First-principles data

Compound & System & Method & Remark & Most stable defect charge state at the valence-band edge of 4H-SiC [e] & Stable charge q for a Fermi energy at the 4H-SiC conduction-band edge [e] \\
\hline
interstitial C near the interface of SiO2 on 4H-SiC(1-100) & 0.2 Å into the 4H-SiC from interface 1, bonded to 1 C + 1 O at charge +2, bonded to 1 C + 1 O + 1 Si at charge -4 & TASK & one site in one model; shallow levels aren't counted; includes a wider rearrangement of the stack; probably a metastable form; its depth differs with its charge & 2 & -3 \\
near-interface O vacancy in Al$_{2}$O$_{3}$/4H-SiC(0001) & 4H-SiC(000$\bar{1}$)/a-Al$_{2}$O$_{3}$, C face, interface 2, 2.2 Å into a-Al$_{2}$O$_{3}$, site coordinated by 3 Al & r²SCAN & one site in one model; shallow levels aren't counted; includes a wider rearrangement of the stack; a lower structure may be missing & 2 & 0.00 \\